Task: estimate the r2SCAN result for La3ErO6 in R-3, rhombohedral.
Answer: bulk modulus B0 127 GPa